Formula	Symmetry	Case	Method	E_vac − EF [eV]	experiment
scandium zirconium germanide Sc2Zr3Ge4	P41212	(1 1 0) surface plane	r2SCAN	4.12	-
Ti2NbO6	P-31m	(10-11) surface	r2SCAN	4.24	-
FeGaAl intermetallic	P4/nmm	(0 0 1) surface plane	r2SCAN	3.78	-
Lu2Ni2Al	Immm	(001) surface, no spin	LDA	2.77	-
Ce2FeRu3	R-3m	(11-20) surface	r2SCAN+rVV10	3.63	-
UPt2Zn4 intermetallic	P42/mnm	(2 1 1) surface plane	r2SCAN	4.08	-
GdSiBr	P-3m1	(0001) surface	r2SCAN+rVV10	4.39	-
WSi	P4/nmm	(110) surface	r2SCAN	4.52	-
NaLi2In6 intermetallic	Immm	(1 0 0) surface plane	r2SCAN	3.46	-
zirconium nickel germanide Zr2NiGe	P21/m	(1 0 0) surface plane, spin polarization neglected	r2SCAN	3.34	-
titanium oxide Ti13O22	Cmce	(1 0 0) surface plane	r2SCAN	3.32	-
MgSb2	Immm	(013) surface	r2SCAN+rVV10	4.57	-
potassium manganate	Pnma	(0 1 1) surface plane	r2SCAN	3.75	-
TiTaN3	Pnma	(102) surface	r2SCAN	5.76	-
VRh4Pt4 intermetallic	I4/mmm	(1 1 0) surface plane	r2SCAN	5.14	-
B2 RhGa	-	(2 1 1) surface plane	r2SCAN+rVV10	4.77	-
PdAuSn2 intermetallic	P-3m1	(11-20) surface plane	RPBE	4.25	-
dysprosium platinum silicide DyPt3Si2	C2/m	(1 0 -1) surface plane	r2SCAN	4.62	-
ordered AcTe0.5Se0.5	R-3m	(10-17) surface plane	r2SCAN+rVV10	2.96	-
PaZrCo	Fddd	(100) surface, no spin	r2SCAN	3.63	-
tungsten	Im-3m	(1 1 0) surface plane	r2SCAN+rVV10	4.98	work function = 5.25 eV (bcc, single crystal, (110) face, field emission retarding potential)
Dy3Ni3Ga8 intermetallic	Immm	(1 2 3) surface plane, spin polarization neglected	r2SCAN	4.10	-
yttrium gallium oxide Y3GaO	Cmcm	(0 1 0) surface plane	r2SCAN+rVV10	3.27	-
SrLaPt intermetallic	Pmmn	(0 0 1) surface plane	r2SCAN+rVV10	2.45	-